Computed values

With RPBE, we obtain for a near-interface Ge dangling bond backed by three Ge, HfO2 on Ge(001) (0.7 Å into the Ge from interface 2, the lower (001) face of Ge against HfO2, total charge 0, reaction: Ge• + H2 → Ge-H + H) (remark: one path at one site in one model; the released atom ends up bonded, not free; an end point may not be fully relaxed; more than one step, with one saddle converged; not checked against measurements) an Ea,fwd of 0.88 eV.
With r²SCAN+rVV10, we obtain for HfO2 in the monoclinic P21/c phase (at zero stress) a pseudocubic lattice parameter, shortest axis of 5.090 Å, a middle pseudocubic lattice parameter of 5.184 Å and a longest pseudocubic lattice constant of 5.261 Å.
Calculations on MoO2Cl2 adsorbed on a full inhibitor layer of aniline (bound by aniline → C6H6N* + ½ H2; 1.9 per nm²), less one molecule per cell, on clean ruthenium (0001) surface (1.57 nm² supercell) with r²SCAN+rVV10 yield a shortest Cl–Ru distance between the molecule and the surface (Cl in the molecule, Ru in the surface) of 2.41 Å, a shortest O–Ru distance between the molecule and the surface (O in the molecule, Ru in the surface) of 2.04 Å, a shortest Mo–Ru distance between the molecule and the surface (Mo in the molecule, Ru in the surface) of 2.48 Å, a z(Mo, precursor) − z(top heavy atom, undisturbed layer) of 0.0 Å and a Bader charge of the adsorbate of -1.00 e.
Calculations on Pt on Ru's site in RuSi in Pm-3m with r²SCAN + defect scattering theory (remark: not checked against measurements; may not be converged with the cell's size; spin-orbit coupling would change it) yield a residual resistivity per atomic percent in the dilute limit of 1.61 μΩ cm per at.%.
Calculations on Co on Mo's site in 2H-MoS2 in P63/mmc with HSE06 (remark: this method missed its lab check on levels) yield a zero-phonon line (ZPL) for hole capture at q = -2 of 1.00 eV, a dFC (hole capture, initial charge state -2) of 0.04 eV, a photoluminescence peak energy for radiative recombination of a valence-band hole with the defect in charge state -2 of 0.95 eV and an emission linewidth at 300 K for hole capture by the -2 charge state of 0.11 eV.
Calculations on an adlayer of MoCp on Si-terminated tetragonal MoSi2(112) (surface cell area 1.24 nm²) with optB88-vdW//rev-vdW-DF2 (remark: not checked against measurements; a forced packing, past saturation) yield an average formation energy per adsorbate at a coverage of 4.8 nm⁻², relative to bulk Mo and gas-phase CH4 and H2 of 4.69 eV.
Calculations on the gas-phase dissociative electron attachment e⁻ + AlCpCl → AlCl⁻ + Cp with PBE0-D3(BJ)//ωB97X-D3(BJ) (remark: not checked against measurements) yield a thermochemical threshold Eth(0 K) of 1.47 eV.
Calculations on an O atom (neighbours Ga at 1.94 Å (which has 5 O), Zn at 2.01 Å (4 O), In at 2.12 Å (5 O), In at 2.20 Å (5 O); 3.3 Å from the defect) at interstitial H (charge -1; as H on metal; nearest metals Zn at 1.6 Å, Zn at 1.7 Å, In at 3.2 Å, In at 3.4 Å and Zn at 3.4 Å) in low-density a-InGaZnO4 (ρ = 5.53 g/cm³) with HSE06 ΔSCF on r²SCAN geometries (remark: not checked against measurements; a learned potential made the glass; usually not the lowest form at this charge; without the cell's charged background, about 0.2 eV higher per unit of positive charge) yield a ΔBE(O 1s) relative to the O mean in the defect-free film of -0.06 eV.
Calculations on the reaction O-H* + Cu(acac)2 → O-Cu(acac)* + Hacac (first ligand exchange) on hydroxylated (101) surface of α-cristobalite SiO2, 4.9 OH nm⁻², all single silanols (1.63 nm² surface cell) with ωB97M-V//r²SCAN+rVV10 (remark: not checked against measurements) yield a precursor-state adsorption energy before reaction (negative = bound) of -1.44 eV, a reaction energy from separated reactants to separated products of 0.11 eV, an E(separated products, best site found) − E(separated reactants) of 0.05 eV, an energy of reaction from isolated reactants to adsorbed products, before any product desorbs of -1.11 eV and an E_des (product) of 1.22 eV.
Calculations on the complex formed by substitutional N and substitutional Au in diamond cubic Si in No. 227 (-1 charge state, S = 1/2, symmetry close to Cs) with r²SCAN on HSE06 geometries yield a summed spin population Σρ(Au) of 0.20 electrons, a summed spin population Σρ(N) of 0.01 electrons and a summed spin population Σρ(Si) of 0.80 electrons.
With ωB97M-V/SMD//B3LYP-D4, we obtain for transition state 2 of the Ge(OH)3-OGeH3 + HF2⁻ reaction in aqueous solution (Ge–O scission, cluster model of GeO2) (3 further explicit waters, etchant at 1 mol/L, associative path; at this point: H transfer) a Wiberg bond index of the Ge–O bond to the leaving group of 0.51, an intrinsic atomic orbital (IAO) charge on the Ge center of 1.75 e and an IAO-derived partial atomic charge on the O being displaced of -0.86 e.
With r²SCAN, we obtain for nitrogen vacancy near the Si3N4/Si(111) interface (4.2 Å into a-Si3N4 from interface 2, 3 Si neighbors (EF = E_VBM of Si, μ set by N2 molecules)) (remark: one site in one model; includes a wider rearrangement of the stack; not checked against measurements) a formation energy, charge state +1 of 2.18 eV.
Calculations on one HF molecule in Si32P4O74 supercell representing PSG with Si/P = 8 (single-cell bottleneck in a ring containing 6 silicon, 2 phosphorus and 8 oxygen atoms, center-to-nearest-atom distance 2.18 Å in the pristine glass, closest approach 1.66 Å between H and O) with transition-state theory on r²SCAN+rVV10 (remark: not checked against measurements; the glass is a bond-switching model; may hold only below about 10^-1 Pa; uncertain by an order of magnitude or more; a real film may be far more permeable) yield a log10 of that cell's dilute-gas permeability in mol/(m s Pa) at 25 °C of -17.5.
Calculations on C incorporated on the P sublattice in zinc blende InP in No. 216 (-1 charge state, 1 × 10²⁰ defects per cm³, excluding phonon scattering by free carriers) with r²SCAN + T-matrix and Boltzmann transport (remark: this method missed its lab check on dopants that give free carriers; the defect's scattering is probably a little low) yield an average phonon-defect scattering rate at 0.5 THz due to force-constant changes only of 0.0038 ns⁻¹, an average phonon-defect scattering rate at 1 THz due to force-constant changes only of 0.17 ns⁻¹, an average phonon-defect scattering rate at 1.5 THz due to force-constant changes only of 4.2 ns⁻¹, an average phonon-defect scattering rate at 2 THz due to force-constant changes only of 27 ns⁻¹ and an average phonon-defect scattering rate at 3 THz due to force-constant changes only of 90 ns⁻¹.
Calculations on H2O on Ge(111) whose top Ge atoms each carry one Cl (non-dissociative adsorption, θ = 0.80 nm⁻²) with RPBE-D3//r²SCAN+rVV10 (remark: not checked against measurements) yield an energy of adsorption, negative when adsorption is favorable of -0.14 eV.
With r²SCAN, we obtain for an In atom (bonded to 4 O and 1 H; to 4 O without the defect; 1.97 Å from the defect) at interstitial H (charge -1; as H on metal; nearest metals Zn at 1.7 Å, In at 2.0 Å, Zn at 2.5 Å, Ga at 3.1 Å and Zn at 3.1 Å) in In-Ga-Zn oxide (amorphous, 1:1:2 metal atomic ratio) (remark: such values missed their lab check, which had only other elements; a learned potential made the glass; usually not the lowest form at this charge; the sign means little, as η is near 1) a quadrupole coupling constant C_Q of ¹¹⁵In of 206 MHz and an electric-field-gradient (EFG) asymmetry η of 0.95.
With binary-encounter-Bethe (BEB) theory on Hartree-Fock orbitals with an ωB97M-V threshold, we obtain for gaseous SnCl3(OCH2CF3) (name: trichloro(2,2,2-trifluoroethoxo)tin) (remark: not checked against measurements) a total electron-impact ionization cross section at 12 eV of 0.136 Å², a total electron-impact ionization cross section at 15 eV of 1.34 Å², a total electron-impact ionization cross section at 20 eV of 4.90 Å², a total electron-impact ionization cross section at 30 eV of 10.9 Å², a total electron-impact ionization cross section at 50 eV of 16.8 Å² and a total electron-impact ionization cross section at 70 eV of 18.6 Å².
Calculations on oxygen vacancy (V_O) close to the interface between amorphous SiO2 and amorphous InGaZnO4 (6.3 Å into the amorphous InGaZnO4 from interface 2, total charge 0, reaction: the O vacancy + H2 → 2 H on its cations) with HSE06 (remark: one path at one site in one model; an end point may not be fully relaxed; the products have a lower arrangement; not checked against measurements) yield a FS energy referenced to the separated reactants, neutral site and gas-phase H2 of 0.53 eV.
Calculations on a Mo atom (in C6MoO6; bonded to 6 C) of reacted Mo(CO)6 (turned into C6H2MoNO6 (with NH2 from the slab, on Si)) on a-Si3N4 with 4.3 NH2/nm² and 4.3 NH/nm² (θ = 0.86 nm⁻²) with r²SCAN ΔSCF on r²SCAN+rVV10 geometries (remark: its lab check passed, but had no case like this; one small patch, and a learned potential made the glass; the surface is metastable, as it has a lower form; its calibration, in a metal, may not carry over; other products may be lower; less sure for a transition metal in a compound) yield a Mo 3d5/2 core-level binding energy (CLBE, from the surface's pre-adsorption vacuum level, aligned to one measured peak) of 232.08 eV.
Calculations on gaseous ZnEt(CF3) (name: ethyl(trifluoromethyl)zinc) with ωB97X-D3(BJ) yield a center-to-ligand d_min(Zn–C) of 1.940 Å, a maximum centre-to-ligand Zn–C distance of 1.998 Å and a C–Zn–C angle of 179 deg.
With HSE06 on r²SCAN geometries, we obtain for an In atom (bonded to 5 O and 1 H; to 5 O without the defect; 2.17 Å from the defect) at interstitial H (charge -1; as H on metal; nearest metals In at 2.1 Å, In at 2.2 Å, In at 2.2 Å, In at 2.9 Å and Zn at 2.9 Å) in In-Ga-Zn oxide (amorphous, 5:1:6 metal atomic ratio) (remark: such values missed their lab check, which had only other elements; a learned potential made the glass; usually not the lowest form at this charge) a quadrupole coupling constant C_Q of ¹¹⁵In of -106 MHz.
Calculations on dissociative electron attachment to gas-phase SiH3(NiPr2) yielding SiH2(NiPr2)⁻ + H with PBE0-D3(BJ)//ωB97X-D3(BJ) (remark: not checked against measurements) yield a thermochemical threshold Eth(0 K) of 2.56 eV.
Calculations on the reaction Al(CH3CH(CH2)CH3)3F* → Al(CH3CH(CH2)CH3)3* + F* on Al/Ir-terminated IrAl(110) with r²SCAN+rVV10//rev-vdW-DF2 (remark: this method puts whole depositions too far uphill; a bond is so stretched that an adsorbate may be little more than its pieces) yield a surface reaction energy ΔE, each adsorbate in its own cell of 0.80 eV.
Calculations on CaHfO3 with the perovskite structure (Pnma, cell relaxed at zero pressure, pseudocubic frame with a ≤ b ≤ c) with PBEsol on r²SCAN+rVV10 geometries (remark: not checked against measurements) yield an a-axis Born effective charge averaged over the Ca atoms of 2.36 e, a bb component of the Born effective charge tensor averaged over Ca sites of 2.45 e, a site-averaged BEC of Ca along c of 2.45 e, an a-axis Born effective charge averaged over the Hf atoms of 5.55 e, a bb component of the Born effective charge tensor averaged over Hf sites of 5.63 e and a site-averaged BEC of Hf along c of 5.63 e.